| Compound | Space group | Theory | Result |
|---|---|---|---|
| cubic NiCd | Fd-3m | r²SCAN | electrons per atom (filled shells, Ni 3d) 8.9; band centre from the Fermi level (filled shells, Ni 3d) -2.00 eV; electrons per atom (filled shells, Cd 4d) 10; band centre from the Fermi level (filled shells, Cd 4d) -9.34 eV |
| MoNi2Pd | P4/mmm | r²SCAN | electrons per atom (filled shells, Mo 4d) 5.3; band centre from the Fermi level (filled shells, Mo 4d) -3.02 eV; electrons per atom (filled shells, Ni 3d) 8.8; band centre from the Fermi level (filled shells, Ni 3d) -1.83 eV; electrons per atom (filled shells, Pd 4d) 9.3; band centre from the Fermi level (filled shells, Pd 4d) -3.02 eV |
| orthorhombic NbMnGe | Pnma | r²SCAN | electrons per atom (filled shells, Ge 4p) 3.1; band centre from the Fermi level (filled shells, Ge 4p) -3.88 eV |
| tetragonal LaRuAl₄Si₂ | P4/mmm | r²SCAN | electrons per atom (filled shells, La 5d) 2.2; band centre from the Fermi level (filled shells, La 5d) -3.20 eV; electrons per atom (filled shells, La 4f) 0.2; band centre from the Fermi level (filled shells, La 4f) -1.57 eV; electrons per atom (filled shells, Ru 4d) 7.8; band centre from the Fermi level (filled shells, Ru 4d) -2.56 eV |
| cubic CaIn₅O₈ | F-43m | r²SCAN | electrons per atom (filled shells, In 5s) 0.7; band centre from the Fermi level (filled shells, In 5s) -7.27 eV; electrons per atom (filled shells, In 5p) 0.7; band centre from the Fermi level (filled shells, In 5p) -5.84 eV; electrons per atom (filled shells, O 2p) 5.0; band centre from the Fermi level (filled shells, O 2p) -5.16 eV |
| K4NaPu3O12 | C2/m | r2SCAN+U | electrons per atom (filled shells, O 2p) 4.6; band centre from the valence band top (filled shells, O 2p) -2.73 eV |
| AuCu3-type UGe₃ | - | r²SCAN | electrons per atom (filled shells, U 6d) 3.0; band centre from the Fermi level (filled shells, U 6d) -4.38 eV; electrons per atom (filled shells, U 5f) 3.1; band centre from the Fermi level (filled shells, U 5f) -1.06 eV; electrons per atom (filled shells, Ge 4s) 1.3; band centre from the Fermi level (filled shells, Ge 4s) -8.32 eV |
| tetragonal CsSb₄F₁₃ | I-4 | r²SCAN | electrons per atom (filled shells, F 2p) 5.6; band centre from the valence band top (filled shells, F 2p) -3.09 eV |
| monoclinic AsS₂ | P2₁ | r2SCAN+rVV10 | electrons per atom (filled shells, As 4s) 1.8; band centre from the valence band top (filled shells, As 4s) -10.21 eV; electrons per atom (filled shells, As 4p) 2.7; electrons per atom (filled shells, S 3p) 4.3; band centre from the valence band top (filled shells, S 3p) -3.01 eV |
| tetragonal KTl₂VSe₄ | I-42m | r2SCAN+rVV10 | electrons per atom (filled shells, K 3p) 6.0; band centre from the valence band top (filled shells, K 3p) -13.31 eV; electrons per atom (filled shells, Tl 6s) 1.8; band centre from the valence band top (filled shells, Tl 6s) -4.08 eV; electrons per atom (filled shells, Tl 6p) 1.1; electrons per atom (filled shells, V 3d) 3.7 |
| C13H8Cl2O | C2/c | r2SCAN+rVV10 | electrons per atom (filled shells, Cl 3p) 5.1; band centre from the valence band top (filled shells, Cl 3p) -2.82 eV |
| Ca2GaSbO6 | P21/c | r²SCAN | electrons per atom (filled shells, Ga 4s) 0.5; band centre from the valence band top (filled shells, Ga 4s) -6.14 eV; electrons per atom (filled shells, Ga 4p) 0.8; band centre from the valence band top (filled shells, Ga 4p) -3.63 eV; electrons per atom (filled shells, Sb 5s) 0.7; band centre from the valence band top (filled shells, Sb 5s) -7.67 eV |